Q: What does rev-vdW-DF2 give for scission of surface-bound RhH(PF3)4 into surface-bound RhH(PF3)3 and PF3 on Rh(111) (remark: this method missed its lab check; no saddle was found on the path)?
A: The maximum energy along the proposed reaction path, relative to the gas-phase reactant is -1.23 eV.

Q: What does rev-vdW-DF2 give for scission of surface-bound Zn(C2H5)2 into surface-bound Zn(C2H5) and C2H5 on Ru(0001) (remark: this method missed its lab check; it probably has a faster way to split; no saddle was found on the path; a reactant or product has no intact minimum)?
A: The maximum energy along the proposed reaction path, relative to the gas-phase reactant is -1.21 eV.

Q: What does r²SCAN+rVV10//rev-vdW-DF2 give for the reaction AlI3* → AlI2* + I* on Mo(321) (remark: the same calculation in rev-vdW-DF2 missed its lab check; it probably has a faster way to split; no saddle, as the path falls straight to the products; a reactant or product has no intact minimum; further bonds break past the saddle)?
A: The maximum energy along the proposed reaction path, relative to the gas-phase reactant is -5.58 eV.